compound & symmetry & system & functional & average electron effective mass [m0] \\
\hline
PbBiFeTiO₆ & Imm2, No. 44 & -1.5% biaxial strain in the (100) plane, other dimensions held & PBEsol & 1.41 \\
GaBO₂S & Ima2, No. 46 & +3.6% shear strain between [010] and [001] & PBEsol & 0.35 \\